First-principles data

At the r2SCAN+rVV10 level, the clean TiC(100) surface with an adsorbed Zn_6 cluster (lowest-energy 2D structure, lying flat) shows a shortest Zn-Zn distance within the cluster of 2.39 Å, a shortest distance to a surface C atom of 2.02 Å, a net Bader charge on the cluster of 1.16 e, a net Hirshfeld spin moment on the cluster of 0.0 μB and an adhesion energy against the free cluster frozen in this shape (positive if bound) of 7.21 eV.
At the r2SCAN+rVV10 level, a 5-atom Zn cluster on a free monolayer of MoS2, with one top S in 16 missing (lowest heaped or upright form) shows a shortest Zn-Zn distance within the cluster of 2.47 Å, a shortest distance to a surface Mo atom of 2.71 Å, a net Bader charge on the cluster of 0.69 e, a net Hirshfeld spin moment on the cluster of 0.2 μB and an adhesion energy against the free cluster frozen in this shape (positive if bound) of 3.90 eV.